r2SCAN+rVV10//rev-vdW-DF2 gives the surface reaction SiH₃SiH₂SiH₂_ads → SiH₃SiH₂_ads + SiH₂_ads on Mo₅Si₃(110), Si termination (remark: the same calculation in rev-vdW-DF2 missed its lab check; a bond is so stretched that an adsorbate may be little more than its pieces) an activation barrier from the adsorbed reactant of 0.50 eV.